Computed values

| compound | space group | case | theory | remark | result |
|---|---|---|---|---|---|
| gaseous GaO2 | - | name: gallium dioxide | ωB97M-V//ωB97X-D3(BJ) | not checked against measurements | ionization energy without geometry relaxation 10.47 eV; electron affinity at the fixed neutral geometry 3.85 eV; E(neutral) − E(anion) at the anion's equilibrium geometry 4.12 eV |
| a free-standing (101) film of 5 cation layers cut from tetragonal (P42/nmc) Hf0.5Zr0.5O2 | - | indexed on a 3.6 × 3.6 × 5.2 Å cell, Hf and Zr in alternate planes, with 3 H2O taken up on each face per 45 Å² cell | r²SCAN+rVV10 | not checked against measurements; it may have no barrier to the lower form; sensitive to the arrangement of H; only metastable | magnitude of the vacuum potential step across the slab 0.29 eV; ionisation energy change ΔIE from the bare film (bulk band-edge reference, two-face average) -1.28 eV |
| decomposition of surface-bound RuH(PF2)2 to surface-bound Ru(PF2)2 and hydrogen adatom on Ru(0001) | - | - | rev-vdW-DF2 | this method missed its lab check; no saddle, as the path falls straight to the products; the top lies below the separated reactants or products | E_max(proposed path) − E(adsorbed reactant) -0.03 eV |
| amorphous Al2O3 with 7.2 OH per nm² | - | etch step *Al + *OH + HBr(g) → *Al-Br + H2O(g) (HBr turning OH into H2O), 1.11 nm² cell | r²SCAN+rVV10 | not checked against measurements; a better way to the gas may need less; one patch of a glass that a learned potential made; other bonds change too; the surface is metastable, as it has a lower form | desorption energy (E_des) of the gas-phase product 0.55 eV |
| the gas-phase reaction AlCl2(OPh) → AlCl2 + OPh | - | - | a collision-limit estimate on PBE0-D3(BJ) | not checked against measurements | upper bound on log10(k∞/s⁻¹) at 200 °C -23.0; upper bound on log10(k∞/s⁻¹) at 300 °C -15.6; upper bound on log10(k∞/s⁻¹) at 400 °C -10.5 |
| amorphous InGaZnO4 (cooled at 3 K/ps) | - | O atom (bonded to 1 Ga and 3 Zn; 2.68 Å from the defect) at interstitial H (charge +1; as a hydroxyl; nearest metals Zn at 2.4 Å, Zn at 2.5 Å, In at 2.7 Å, Ga at 2.7 Å and Zn at 2.8 Å) | LAK on r²SCAN geometries | such values missed their lab check; a learned potential made the glass; includes a lasting rearrangement of the glass | ¹⁷O quadrupolar coupling constant C_Q -3.11 MHz |
| gaseous CoCl2(OH) | - | name: dichloro(hydroxo)cobalt | ωB97M-V without VV10//ωB97X-D3(BJ) | - | dipole moment μ 2.01 D |
| c-elemental silicon | - | Pt_{Si}-N_{Si} complex, charge +1, atom: Si with 1 N at 1.90 Å and 3 Si at 2.38 to 2.42 Å, 1.9 Å from the defect | HSE06 ΔSCF on r²SCAN geometries | such values missed their lab check; one k-point can split like atoms by about 0.3 eV; the frozen core may make Si's shifts 10 to 20% too large | Si 2p binding energy shift with respect to the pristine bulk 1.32 eV |
| gas-phase dissociation NiCl2(py) → NiCl(py) + Cl | - | py: pyridine | ωB97M-V//ωB97X-D3(BJ) | not checked against measurements; an electronic state is unsure | bond cleavage energy at 0 K 3.33 eV |
| EtCOOH adsorbed on amorphous SiO2 with 2.1 OSiMe3 and 2.1 OH per nm² | - | coverage 0.69 per nm², intact | r²SCAN+rVV10 | distant slab atoms move, so it may depend on the cell's size; one small patch, and a learned potential made the glass; the surface is metastable, as it has a lower form; at best metastable, as a reacted form is lower in r2SCAN+rVV10 | surface deformation energy 0.22 eV; ΔE_def of the adsorbate 0.09 eV; interaction energy (E_int) of the distorted fragments, adsorbate and surface -1.11 eV; ΔEc,nl on adsorption (nonlocal dispersion term) -0.35 eV |
| amorphous indium gallium oxide with an atomic In:Ga ratio of 1:1 | - | In atom (bonded to 6 O; 3.05 Å from the defect) at interstitial H (charge -1; as a hydroxyl; nearest metals In at 2.4 Å, In at 2.5 Å, Ga at 2.8 Å, In at 2.9 Å and In at 3.0 Å) | DFT-r2SCAN | not checked against measurements; a learned potential made the glass; it may ionize in a larger cell; metals trap two of the electrons, and in HSE06 such forms are almost never as stable as charge +1; includes a lasting rearrangement of the glass; without the cell's charged background, about 0.2 eV higher per unit of positive charge; with the core hole its sign may differ | initial-state ΔBE(In 1s) vs. the In mean in the defect-free film -0.01 eV; initial-state chemical shift of the In 1s XPS binding energy from the same atom's defect-free value -0.18 eV |
| CaSi | Cmcm | jump of one host Ca atom into a neighboring Ca vacancy, 3.83 Å jump with fractional vector -0.5, -0.22, -0.5 | DFT-PBEsol | not checked against measurements | migration barrier 1.22 eV |
| monoclinic HfO2 | P21/c | interstitial H, charge +1, no free-carrier scattering, 1e20 defects/cm³, averaged over directions | PBEsol (partly with r²SCAN force constants) + T-matrix and Boltzmann transport | the same calculation in r2SCAN missed its lab check on dopants that give free carriers; the defect's scattering is probably a little low; the host's anharmonic force constants fit less well than usual | lattice thermal conductivity κL at 300 K with the defect modeled as a massless force-constant perturbation 12.5 W/(m·K) |
| gas-phase reaction Zr(MeCp)2Me(OMe) + NH3 → Zr(MeCp)2(NH2)(OMe) + CH4 | - | - | CCSD(T)//PBE0-D3(BJ) | not checked against measurements; the barrier from the reactants' complex may be much higher | ΔH‡ (298 K), one step, relative to separated reactants 90.7 kJ mol⁻¹ |
| Si40O40N18C10H14 model of amorphous SiOCN with 11 at.% hydrogen | - | reaction Si-N + NH3 → Si-NH2 + H-N of one molecule with one Si-N bond, at one 1.8 Å bond picked for a low transition state, with the attacked Si bonded to 1 O, 2 N and 1 C, and the leaving N to 3 Si at angles of 111° and 131° to the bond | r²SCAN on r²SCAN+rVV10 geometries | not checked against measurements; the glass is a bond-switching model; other bonds change too | relative energy ΔE of the reactant complex (free gas + empty glass = 0) -0.11 eV |
| pristine copper (111) substrate | - | Cl atom (bonded to 3 Cu of the surface; one of 3 alike) of the adsorbed product of the step MoCl3* → MoCl2* + Cl* (earlier: MoCl5 dissociates at its bond to Cl, then the fragment gives Cl to the face), coverage 1.14 per nm² | r²SCAN on r²SCAN+rVV10 geometries | the product may have lower forms | ground-state QTAIM charge of Cl -0.52 e; Bader charge on core-ionised Cl, counting the hole's positive charge -0.01 e; core-hole-induced increase in the adsorbate's Bader electron count (overestimates CT) 0.62 |
| amorphous In-Ga-Zn-O (In:Ga:Zn = 3:1:2) | - | O atom (bonded to 2 In and 2 Zn; 3.98 Å from the defect) at an O vacancy holding one H (charge +1; as H on metal; the missing O was bonded to 3 In; nearest metals In at 2.0 Å, In at 2.3 Å, In at 2.5 Å, Zn at 3.6 Å and In at 3.7 Å) | DFT-r2SCAN | not checked against measurements; a learned potential made the glass; without the cell's charged background, about 0.2 eV higher per unit of positive charge; with the core hole its sign may differ | initial-state ΔBE(O 1s) vs. the O mean in the defect-free film 0.04 eV; initial-state chemical shift of the O 1s XPS binding energy from the same atom's defect-free value -0.07 eV |
| an isolated pair of neutral Zn and Zr atoms | - | lowest electronic state found, relative to the separate atoms | scalar-relativistic MP2 | not checked against measurements | pair potential V(r) at r = 1.5 Å 16.13 eV; pair potential V(r) at r = 1.6 Å 11.11 eV; pair potential V(r) at r = 2.2 Å 0.903 eV; pair potential V(r) at r = 2.4 Å 0.238 eV; pair potential V(r) at r = 2.6 Å -0.008 eV |
| the gas-phase protolysis TiF4 + HCl → TiClF3 + HF | - | - | CCSD(T)//ωB97X-D3(BJ) | the same calculation in ωB97M-V missed its lab check on activation energies; its basis overbinds saddles with such heavy atoms, so the barrier is probably too low | ΔH‡(298 K) relative to separated reactants on the singlet surface 47.9 kJ mol⁻¹ |
| gas-phase dissociative ionization e⁻ + AsMe2 → AsMe + CH3⁺ + 2 e⁻ | - | - | r²SCAN-D4//ωB97X-D3(BJ) | not checked against measurements | minimum energy thermochemically required for the reaction at 0 K 12.54 eV |
| GeH2(SiH3)-SiH3 + HO2⁻ reaction in aqueous solution (Ge–Si bond oxidation, SiGe cluster model) | - | 1 further explicit water, etchant at 1 mol/L, multistep oxidation | B3LYP-D4/C-PCM | this method missed its lab check; with so few waters the separated reactants lie too high, so the etchant seems too reactive; ωB97M-V's barriers for Ge and SiGe are far above those from measured etch rates | rise in G at 25 °C evaluated between the same two points as the ωB97M-V barrier 20.0 kJ mol⁻¹ |
| gaseous MoO2Cl2(AsH3) | - | name: (arsine)dichlorodioxomolybdenum | binary-encounter-Bethe (BEB) theory on Hartree-Fock orbitals with an ωB97M-V threshold | not checked against measurements; Hartree-Fock's electronic state may differ from DFT's | peak electron-impact TICS 16.1 Å²; electron energy at which the ionization cross section peaks 78 eV |
| gaseous GaMe2Et | - | name: ethyldimethylgallium | ωB97X-D3(BJ) | - | zero-point energy 3.702 eV |
| Ti-site co-substituted α-PbO2-type TiO2 (1 Y + 1 P, 8-f.u. cell) | - | lowest arrangement found, stress-free | r²SCAN+rVV10 | this method missed its lab check; the α-PbO2-type cell is partly reconstructed; these methods wrongly put other TiO2 phases below rutile; the α-PbO2-type cell's phonons weren't tested | energy relative to rutile -55.6 meV per formula unit |
| Pca2_1 ZrO2 (011) slab in vacuum (8 cation layers) | - | polar axis c, at -3% biaxial strain, bare, faces named by its polarization as cut | one-shot HSE06 on r²SCAN+rVV10 orbitals and geometries | not checked against measurements; the film left that phase as it relaxed, and what it became depends on the search | (E_slab − N·E_bulk)/(2A), with E_bulk at the same strain as the slab 1.065 J/m2; formation energy from unstrained monoclinic (P21/c) bulk 425.1 meV per cation |
| a 4-atom Sn cluster on Mo(110) | - | unreacted with the surface | RPBE | the same calculation in r2SCAN+rVV10 missed its lab check | energy of the heaped or upright form less the flat-lying form 1.25 eV |
| Ti-site Ta in amorphous TiN | - | mean over sites | PBEsol on r²SCAN geometries | not checked against measurements; a learned potential made the glass | substitutional defect formation energy (bulk Ta and bulk Ti reservoirs) 0.98 eV |
| aqueous conversion of [Si(OH)3(H2O)2]⁺ (trigonal bipyramidal, singlet) to [Si(OH)3(H2O)]⁺ (tetrahedral, singlet) | - | balanced by liquid water | PBE0-D3(BJ)/SMD//B3LYP-D4 with no outer waters | not checked against measurements | ΔG° at 25 °C 6.5 kJ mol⁻¹ |
| the gas-phase ion-pair formation e⁻ + MoCl2I → MoClI⁺ + Cl⁻ + e⁻ | - | - | ωB97M-V//ωB97X-D3(BJ) | not checked against measurements | minimum energy thermochemically required for the reaction at 0 K 8.78 eV |
| the reaction Zn(C2H5)(acac)* → Zn(acac)* + C2H5* on Ni(111) | - | acac: acetylacetonate | harmonic transition-state theory on rev-vdW-DF2 | this method missed its lab check on barriers; no saddle, as the path falls straight to the products | log10 kf(200 °C) in s⁻¹ 8.3; log10 kf(300 °C) in s⁻¹ 9.0; log10 kf(400 °C) in s⁻¹ 9.4; log10(k_rev/s⁻¹) at 300 °C, per site at unit coverages 6.8; log10 γ at 300 °C, γ = reaction probability per gas-surface collision 0.0 |
| 4H-carborundum | - | H_{i}-C_{i} complex, 4H polytype, charge +1, Cs symmetry, local vibrational mode: the highest of 6, mainly a stretch of C-H | DFT-r2SCAN | - | kinetic energy distribution (KED) fraction for the H atom in the defect 0.93; kinetic energy distribution (KED) fraction for the C atom in the defect 0.07; angle of the mode eigenvector to the crystallographic c axis at the defect's hydrogen atom 42 deg |
| Si0.75Ge0.25(110)/SiO2 heterostructure with the Si0.75Ge0.25 epitaxially strained to Si | - | Si atom (bonded to 4 O at 1.58 to 1.74 Å; 2.3 Å from the defect's centre; 2.4 Å into the amorphous SiO2 from the interface) at interstitial H (charge +1; 1.3 Å into the amorphous SiO2 from the interface) in a stack | r²SCAN ΔSCF on HSE06 geometries | atoms' shifts narrowly missed their lab check; one small model of the interface; the frozen core made Si's shifts 12% too large in test molecules; includes this model's interface dipole | Si 2p BE shift (reference: mean line position inside defect-free Si0.75Ge0.25) 4.88 eV |